DFT (LDA) gives ordered In0.75Ga0.25N (space group P3m1) (at the lattice parameters of In3ScN4) a lowest optical phonon at the zone centre (negative if imaginary) of 68.11 cm⁻¹.

EAM (force field) predicts that Co3Au5 (space group P4mm) has a lowest optical phonon at the zone centre (negative if imaginary) of 40.69 cm⁻¹.

AM05 predicts that CuAu-type MgIn (-1% biaxial strain parallel to (110)) has a lowest optical phonon at the zone centre (negative if imaginary) of 146.8 cm⁻¹.

DFT-PBEsol gives In4P2AsSb (space group P-4m2) (+0.75% biaxial strain in the (001) plane) a lowest optical phonon at the zone centre (negative if imaginary) of 37.12 cm⁻¹.

DFT-PBE predicts that epsilon-iron (+1.5% biaxial strain parallel to (10-10)) (remark: doubtful) has a lowest optical phonon at the zone centre (negative if imaginary) of 222.6 cm⁻¹.

DFT (LDA) gives MoSSe (space group P-6m2) a lowest optical phonon at the zone centre (negative if imaginary) of 32.37 cm⁻¹.

PET-OMat-S (machine-learned potential) gives CuAu-ordered GaSb0.5As0.5 (space group P-4m2) a lowest optical phonon at the zone centre (negative if imaginary) of 65.78 cm⁻¹.

PET-OMat-S (machine-learned potential) predicts that Cu2CdTiTe4 (space group I-42m) has a lowest optical phonon at the zone centre (negative if imaginary) of 41.83 cm⁻¹.

MACE-MPA-0 (machine-learned potential) predicts that HfZrGe2O8 (space group Cm) has a lowest optical phonon at the zone centre (negative if imaginary) of 81.25 cm⁻¹.

PET-OMat-S (machine-learned potential) gives ordered AlAs0.5Sb0.5 (space group P3m1) (-3% biaxial strain parallel to (0001)) a lowest optical phonon at the zone centre (negative if imaginary) of 53.99 cm⁻¹.

MACE-MPA-0 (machine-learned potential) gives molybdenum phosphide (MoP) (space group I4_1md) a lowest optical phonon at the zone centre (negative if imaginary) of 143.1 cm⁻¹.

CHGNet 0.3.0 (machine-learned potential) predicts that B2 cobalt aluminide (+0.5% biaxial strain parallel to (001)) has a lowest optical phonon at the zone centre (negative if imaginary) of 205.2 cm⁻¹.